Calculated properties

With transition-state theory on r2SCAN+rVV10, we obtain for the reaction [C2H3O2]* + RuCp2 → C5H5* + [C2H3O2]Ru(C5H5) (RuCp2 = bis(cyclopentadienyl)ruthenium) at a full inhibitor layer of acetic acid (bound by AcOH + NH2* → C2H3O2* + NH3; 4.3 per nm²) on amorphous Si3N4 with 4.3×10¹⁴ cm⁻² NH2 and 4.3×10¹⁴ cm⁻² NH (10 Pa gas pressure, 1.16 nm² cell) (remark: not checked against measurements; from a constrained structure, not a true saddle; its edge-sharing tetrahedra may be unusually reactive; one patch of a glass that a learned potential made; the final products' energy is unknown; the slab has a lower form; with estimated vibrations) a log10 of the net rate per site in s⁻¹ at 150 °C, ignoring competing reactions of -49.4, a log10 of the net rate per site in s⁻¹ at 250 °C, ignoring competing reactions of -40.1 and a log10 of the net rate per site in s⁻¹ at 350 °C, ignoring competing reactions of -33.7.

Calculations on the reaction SiMe3(NHSiMe3) → C6H18NSi2* + H* (by C-H scission; SiMe3(NHSiMe3) = hexamethyldisilazane) on clean Mo(110) (10 Pa gas pressure, 1.12 nm² cell) with transition-state theory on rev-vdW-DF2//r2SCAN+rVV10 (remark: this method missed its lab check on sticking probabilities; assumes that the H is carried off; with estimated vibrations) yield a log10 of the net rate per site in s⁻¹ at 150 °C, ignoring competing reactions of 3.9, a log10 of the net rate per site in s⁻¹ at 250 °C, ignoring competing reactions of 3.0, a log10 of the net rate per site in s⁻¹ at 350 °C, ignoring competing reactions of 2.2 and a log10 of the net rate per site in s⁻¹ at 450 °C, ignoring competing reactions of 1.7.

With transition-state theory on rev-vdW-DF2//r2SCAN+rVV10, we obtain for the reaction O-H* + EtI → O-C2H5* + HI (EtI = iodoethane) on methylated a-SiO2 representing SiOCH, with surface densities of 2.8 nm⁻² for Si-CH3 and 1.4 nm⁻² for OH (10 Pa gas pressure, 1.45 nm² cell) (remark: this method missed its lab check on sticking probabilities; one patch of a glass that a learned potential made; the slab may have a lower form) a log10 of the net rate per site in s⁻¹ at 150 °C, ignoring competing reactions of -17.2, a log10 of the net rate per site in s⁻¹ at 250 °C, ignoring competing reactions of -13.8, a log10 of the net rate per site in s⁻¹ at 350 °C, ignoring competing reactions of -11.5 and a log10 of the net rate per site in s⁻¹ at 450 °C, ignoring competing reactions of -9.8.

With transition-state theory on rev-vdW-DF2//r2SCAN+rVV10, we obtain for the reaction [C2H5O]* + Mo(CO)6 → [C2H5O]Mo(CO)5* + CO at a full inhibitor layer of ethanol (bound by EtOH → C2H5O* + ½ H2; 6.7 per nm²), less one molecule per cell, on bare W(110) (1.48 nm² cell, gas at 10 Pa) (remark: not checked against measurements; from a constrained structure, not a true saddle; the final products' energy is unknown; the reference layer relaxed to a lower form; with estimated vibrations) a log10 of the net rate per site in s⁻¹ at 150 °C, ignoring competing reactions of -47.9, a log10 of the net rate per site in s⁻¹ at 250 °C, ignoring competing reactions of -39.3 and a log10 of the net rate per site in s⁻¹ at 350 °C, ignoring competing reactions of -33.4.

With transition-state theory on r2SCAN+rVV10, we obtain for the reaction [C2H5O]* + MoO2Cl2 → Cl* + [C2H5O]MoO2Cl* at a full inhibitor layer of ethanol (bound by EtOH → C2H5O* + ½ H2; 5.7 per nm²), less one molecule per cell, on clean Ru(0001) (10 Pa gas pressure, 1.57 nm² cell) (remark: not checked against measurements; the adsorbed precursor is ionized, so this holds only at about one per cell; the product can fall back, so it assumes a further step that takes 1 s; with estimated vibrations) a log10 of the net rate per site in s⁻¹ at 250 °C, ignoring competing reactions of 4.2, a log10 of the net rate per site in s⁻¹ at 400 °C, ignoring competing reactions of 4.1 and a log10 of the net rate per site in s⁻¹ at 550 °C, ignoring competing reactions of 1.6.

With transition-state theory on ωB97M-V//r2SCAN+rVV10, we obtain for the reaction O-H* + HfCp2Me2 → O-Hf(C5H5)Me2* + CpH (HfCp2Me2 = bis(cyclopentadienyl)dimethylhafnium) on amorphous HfO2 with 6.7 OH per 100 Å² of surface (10 Pa gas pressure, 1.19 nm² cell) (remark: r2SCAN+rVV10 missed its lab check on sticking probabilities; one patch of a glass that a learned potential made; with estimated vibrations) a log10 of the net rate per site in s⁻¹ at 150 °C, ignoring competing reactions of -4.8, a log10 of the net rate per site in s⁻¹ at 250 °C, ignoring competing reactions of -3.8, a log10 of the net rate per site in s⁻¹ at 350 °C, ignoring competing reactions of -3.6 and a log10 of the net rate per site in s⁻¹ at 450 °C, ignoring competing reactions of -3.4.

Calculations on the reaction MoCl5 → MoCl4* + Cl* at a full inhibitor layer of iodoethane (bound by EtI + H* → C2H5* + HI; 4.5 per nm²), less one molecule per cell, on amorphous Al2O3 with 7.2 OH per 100 Å² of surface (10 Pa gas pressure, 1.11 nm² cell) with transition-state theory on r2SCAN+rVV10 (remark: not checked against measurements; a higher saddle may lie on the way; a product has no bond to the surface, and might desorb; a surface atom is drawn up, over an unknown barrier; an unconfirmed saddle; one patch of a glass that a learned potential made; other bonds change too; the product can fall back, so it assumes a further step that takes 1 s; the slab has a lower form; with estimated vibrations) yield a log10 of the net rate per site in s⁻¹ at 250 °C, ignoring competing reactions of 1.4, a log10 of the net rate per site in s⁻¹ at 400 °C, ignoring competing reactions of -0.1 and a log10 of the net rate per site in s⁻¹ at 550 °C, ignoring competing reactions of -2.6.

Calculations on the reaction Ru(EtCp)(dmpd) → Ru(EtCp)* + dmpd* (Ru(EtCp)(dmpd) = (2,4-dimethylpentadienyl)(ethylcyclopentadienyl)ruthenium) at a full inhibitor layer of trimethoxy(propyl)silane (bound by Si(nPr)(OMe)3 → SiC5H13O2* + CH3O*; 1.7 per nm²) on bare TiN(100) (1.78 nm² cell, gas at 10 Pa) with transition-state theory on r2SCAN+rVV10 (remark: not checked against measurements; a structure isn't fully relaxed; from a constrained structure, not a true saddle; its electronic state is in doubt; the final products' energy is unknown; with estimated vibrations) yield a log10 of the net rate per site in s⁻¹ at 150 °C, ignoring competing reactions of -55.7, a log10 of the net rate per site in s⁻¹ at 250 °C, ignoring competing reactions of -45.4 and a log10 of the net rate per site in s⁻¹ at 350 °C, ignoring competing reactions of -38.3.

With transition-state theory on r2SCAN+rVV10, we obtain for the reaction HfCp(NMe2)3 → C11H22HfN3* + H* (by C-H scission; HfCp(NMe2)3 = (cyclopentadienyl)tris(dimethylamido)hafnium) at a full inhibitor layer of ethanol (bound by EtOH → C2H5O* + ½ H2; 4.7 per nm²) on clean Cu(111) (10 Pa gas pressure, 1.48 nm² cell) (remark: not checked against measurements; a product has no bond to the surface, and might desorb; assumes that the H is carried off; the inhibitors move aside, over an unknown barrier; with estimated vibrations) a log10 of the net rate per site in s⁻¹ at 150 °C, ignoring competing reactions of -9.9, a log10 of the net rate per site in s⁻¹ at 250 °C, ignoring competing reactions of -8.5 and a log10 of the net rate per site in s⁻¹ at 350 °C, ignoring competing reactions of -7.5.

With transition-state theory on optB88-vdW//r2SCAN+rVV10, we obtain for the reaction O-H* + Hf(NMe2)4 → O-Hf(NMe2)3* + HNMe2 (Hf(NMe2)4 = tetrakis(dimethylamido)hafnium) at a full inhibitor layer of trimethoxy(propyl)silane (bound by Si(nPr)(OMe)3 + H* → SiC5H13O2* + CH4O; 2.3 per nm²), less one molecule per cell, on hydroxylated m-ZrO2(-111) with 4.5 bridging OH/nm² (10 Pa gas pressure, 1.33 nm² cell) (remark: not checked against measurements; with estimated vibrations) a log10 of the net rate per site in s⁻¹ at 150 °C, ignoring competing reactions of 4.1, a log10 of the net rate per site in s⁻¹ at 250 °C, ignoring competing reactions of 4.1 and a log10 of the net rate per site in s⁻¹ at 350 °C, ignoring competing reactions of 4.0.

With transition-state theory on rev-vdW-DF2//r2SCAN+rVV10, we obtain for the reaction [C2H3O2]* + Ru(tmm)(CO)3 → [C2H3O2]Ru(tmm)(CO)2* + CO (Ru(tmm)(CO)3 = tricarbonyl(trimethylenemethane)ruthenium) at a full inhibitor layer of acetic acid (bound by AcOH + OH* → C2H3O2* + H2O; 3.8 per nm²) on amorphous-like RuO2 layer on Ru(0001) with 3.8 surface OH per nm² (modelling Ru's native oxide) (10 Pa gas pressure, 1.57 nm² cell) (remark: not checked against measurements; an unconfirmed saddle; its electronic state is in doubt; one patch of a glass that a learned potential made; with estimated vibrations) a log10 of the net rate per site in s⁻¹ at 150 °C, ignoring competing reactions of -16.5, a log10 of the net rate per site in s⁻¹ at 250 °C, ignoring competing reactions of -13.6 and a log10 of the net rate per site in s⁻¹ at 350 °C, ignoring competing reactions of -11.6.

Calculations on the reaction Si2H6 → SiH2(SiH3)* + H* on p(2×2) asymmetric-dimer structure of clean Si(100) (10 Pa gas pressure, 1.18 nm² cell) with transition-state theory on r2SCAN+rVV10 (remark: this method missed its lab check on sticking probabilities; a lower path may exist; the product can fall back, so it assumes a further step that takes 1 s) yield a log10 of the net rate per site in s⁻¹ at 150 °C, ignoring competing reactions of 4.5, a log10 of the net rate per site in s⁻¹ at 250 °C, ignoring competing reactions of 4.2, a log10 of the net rate per site in s⁻¹ at 350 °C, ignoring competing reactions of 3.7 and a log10 of the net rate per site in s⁻¹ at 450 °C, ignoring competing reactions of 2.6.